First-principles data

Ca4RhAu3 (R-3m) by mTASK → electronic density of states near the Fermi level (within about 0.4 eV) 0.433 states/eV per atom
Au₂Ti (I4/mmm, No. 139) by r2SCAN → lattice constant a 3.433 angstrom, lattice parameter c 8.586 angstrom, calculated density 14.50 g/cm3, mean nearest-neighbor separation 2.808 angstrom, shortest interatomic distance d_min 2.808 angstrom [measured: a = 3.419 Å]
In₂Nb₅ (C2/m, No. 12), (100) surface plane, slab thickness = 5.0 Å by r2SCAN+SOC → WF 3.69 eV
ordered CdS₀.₇₅Te₀.₂₅ (R3m, No. 160) by r2SCAN → lattice constant a 4.271 angstrom, lattice parameter c 41.98 angstrom
PdSe₂O₅ (C2/c, No. 15), Sb_Se center, 1 out of 8 by r2SCAN+rVV10 → lattice constant a 12.34 angstrom, b-axis lattice constant 5.485 angstrom, lattice parameter c 7.272 angstrom, avg. dopant–NN distance (3 neighbors) 1.985 angstrom, relative variation of the volume per atom 1.405 %
Al₃Ni₇ (C2/m, No. 12), (010) surface plane, slab thickness = 7.3 Å by PBEsol → electronic density of states near the Fermi level (within about 0.2 eV) 0.850 states/eV per atom
MnMgSi (P4/nmm, No. 129), (100) surface plane, slab thickness = 9.5 Å by HSE06 (remark: doubtful: it includes the strain energy of another functional's geometry) → surface energy σ 1.20 J m-2
ZrGe3 (Cmcm), (001) surface, 7.6 Å film by r2SCAN+SOC (remark: doubtful: it includes the strain energy of another functional's geometry) → surface energy σ 0.98 J m-2
Ni6AuAg3InSn (P3m1) by HSE06 → electronic density of states near the Fermi level (within about 0.4 eV) 0.457 states/eV per atom, maximum phonon frequency at Γ (simulation cell) 294.6 cm⁻¹
ordered MgSn₀.₅Si₀.₅As₂ (I-4, No. 82), (100) surface plane, slab thickness = 9.0 Å by LDA → ionisation energy 4.86 eV
AlTa₂C MAX phase, N_C center, 1 out of 8 by r2SCAN → electronic density of states near the Fermi level (within about 0.4 eV) 0.308 states/eV per atom
VMoSb4 (Cm), As substituting for Sb (next to 2 Mo, 3 Sb and 1 V), 1 in 24 by r2SCAN → electronic density of states near the Fermi level (within about 0.4 eV) 0.475 states/eV per atom
Zn₂HfSc (P4/mmm, No. 123) by r2SCAN+SOC → electronic density of states near the Fermi level (within about 0.4 eV) 0.677 states/eV per atom
Ga₂AgPtSr (P4/nmm, No. 129) by HSE06 (remark: doubtful: it includes the strain energy of another functional's geometry) → formation enthalpy -0.65 eV/atom
ordered SnS₀.₅SeTe₀.₅ (C2/m, No. 12), Sb_Te center, 1 out of 4 by WC (remark: doubtful: it includes the strain energy of another functional's geometry) → substitutional energy 0.88 eV
In₄AuNi₂ (R-3m, No. 166), (10-11) surface plane, slab thickness = 10.7 Å by LDA → electronic density of states near the Fermi level (within about 0.2 eV) 0.459 states/eV per atom
Cd4Hg2Se3Te3 (P3m1), Ag substituting for Hg (next to 1 Se and 3 Te), 1 in 6 by optB88-vdW → calculated highest occupied to lowest unoccupied eigenvalue gap 0.000 eV
RbAgZnSe2 (C2/m) by DD-PBE0 → calculated largest energy gap near the Fermi level 2.806 eV, calculated highest occupied to lowest unoccupied eigenvalue gap 2.806 eV
ordered Zr₀.₅Ti₀.₅Si₀.₅Ge₀.₅ (Pm, No. 6), V_Si (q = 0) center (next to 2 Ge, 3 Ti and 4 Zr), simulation box of 32 atoms by r2SCAN → mean radial shift ⟨Δr⟩ of the defect's first neighbours (negative if inward) -0.020 angstrom, largest displacement magnitude among host-lattice atoms 0.192 angstrom
Zr2AuAl2 (C2/m), Cd substituting for Au, 1 in 6 by r2SCAN+D3(BJ)-ATM → electronic density of states near the Fermi level (within about 0.4 eV) 0.545 states/eV per atom
TaHf₄SSe₉ (P1, No. 1), V_Se (q = 0) center (site 8 of 9), pure-element reservoirs, 30-atom supercell by rVV10 → E_f 2.56 eV
MoTi₂Sb (P4/mmm, No. 123), (110) surface plane, slab thickness = 9.6 Å by PBEsol → surface energy σ 1.42 J m-2
Sc₈C₂N₃ (C2/m, No. 12), (110) surface plane, slab thickness = 16.6 Å by mBEEF → electronic density of states near the Fermi level (within about 0.2 eV) 0.617 states/eV per atom
GaAgAuSc (F-43m, No. 216), (110) surface plane, slab thickness = 9.2 Å by LDA (remark: doubtful: it includes the strain energy of another functional's geometry) → surface energy σ 1.32 J m-2